Simulation summary

According to transition-state theory on r²SCAN+rVV10 (no better than guessing on published processes), the initial uptake of dicarbonyl(cyclopentadienyl)(ethyl)ruthenium after the inhibitor acetylacetone (enol) (100 Pa; a layer with a one-molecule gap in each cell wherever it stays) on clean Ru(0001) compared with amorphous SiO₂ with an OH density of 4.1 nm⁻² (precursor partial pressure 10 Pa) (remark: this method missed its lab check on sticking probabilities; first steps on ideal surfaces, not a film's selectivity; one patch of a glass that a learned potential made; the slab has a lower form; this approach missed its lab check on selectivity; uptake on Ru(0001) may be too high; uptake on SiO2 is rough) has a log10 of the Ru(0001)/SiO₂ uptake rate ratio at 150 °C of 6.3, a log10 of the Ru(0001)/SiO₂ uptake rate ratio at 250 °C of 6.1 and a log10 of the Ru(0001)/SiO₂ uptake rate ratio at 350 °C of 5.9.